Simulation summary

Crystal  Space group  Case  Method  Remark  Result
rhombohedral Fe2LaCaO6  R32  neutral iron vacancy defect, 40-atom simulation cell  DFT (PBEsol)  doubtful  electronic density of states near the Fermi level (within about 0.4 eV) 0.322 states/eV per atom; spin polarisation of the electronic states near the Fermi level -51.56 %
La13Zn2  P-1  neutral Zn vacancy, 30-atom cell  HSE06 hybrid DFT  -  electronic density of states near the Fermi level (within about 0.4 eV) 1.130 states/eV per atom
rhombohedral ordered Sn0.125Ge0.75Si0.125  R3m  aluminum incorporated on the germanium sublattice (site 1 of 6), 1/24 substitution  DFT-LDA  -  electronic density of states near the Fermi level (within about 0.4 eV) 0.130 states/eV per atom
triclinic Pt3Ta2S2Se8  P-1  -  r2SCAN+D3(BJ)  -  electronic density of states near the Fermi level (within about 0.4 eV) 0.285 states/eV per atom
NbV7W6  Pm  -  r2SCAN meta-GGA  -  electronic density of states near the Fermi level (within about 0.4 eV) 0.944 states/eV per atom
cubic InMgLi2  Fm-3m  copper incorporated on the lithium sublattice, 1/16 substitution  r2SCAN meta-GGA  -  electronic density of states near the Fermi level (within about 0.4 eV) 0.264 states/eV per atom
SnPd7Te8  Cm  far pair  DFT (PBEsol)  -  electronic density of states near the Fermi level (within about 0.4 eV) 0.530 states/eV per atom
tetragonal ZnNi2Y3  P4/mmm  -  HSE06 hybrid DFT  -  electronic density of states near the Fermi level (within about 0.4 eV) 0.514 states/eV per atom